First-principles data

GaAlAsSb (#156), Se dopant on a Sb site, biaxially strained by -2% in the ordered crystal's own (0001) plane, 1 out of 9 by PET-MAD-S 1.6+D3(BJ) (machine-learned potential) => substitution energy -0.8 eV
ordered Sn0.25Si0.75 (#164), P dopant on a Si site (next to 4 Si), substituted fraction x = 1/24 by MACE-MPA-0 (machine-learned potential) => substitution energy 0.1 eV
Zn4TeSe3 (P-43m), P substituting for Te, 1 in 4 by PBEsol (remark: doubtful: it includes the strain energy of another functional's geometry) => substitution energy 1.0 eV
WAl4 (I4/m), Ta substituting for W, 1 in 5 by RPBE (remark: doubtful: it includes the strain energy of another functional's geometry) => substitution energy -0.3 eV
chalcopyrite zinc tin phosphide, Sb dopant on a Sn site, substituted fraction x = 1/8 by PET-OMat-S+D3(BJ) (machine-learned potential) => substitution energy 1.1 eV
ordered In0.4Ga0.6As (#8), Cd dopant on an In site (site 1 of 2), substituted fraction x = 1/6 by PET-MAD-S 1.6 (machine-learned potential) => substitution energy 0.8 eV
MgCdZn6O8 (Cm), P substituting for O (site 2 of 6), 1 in 16 by PBE+D3(BJ) (remark: doubtful: it includes the strain energy of another functional's geometry) => substitution energy 4.4 eV
CuCr2Se4 (I41/amd), Ag substituting for Cu, 1 in 4 by MS2 (remark: doubtful: it includes the strain energy of another functional's geometry) => substitution energy 0.4 eV
CoSbS (P213), P substituting for S, 1 in 8 by PBE (remark: doubtful: it includes the strain energy of another functional's geometry) => substitution energy 0.6 eV
cubic spinel germanium nitride, C dopant on a N site, substituted fraction x = 1/16 by PBE => substitution energy 2.9 eV
ordered HgS0.5Se0.5 (#156), I dopant on a Se site, substituted fraction x = 1/9 by r2SCAN => substitution energy 0.1 eV
In4N3P (P-43m), S substituting for P, 1 in 4 by PET-OMat-S (machine-learned potential) => substitution energy -1.2 eV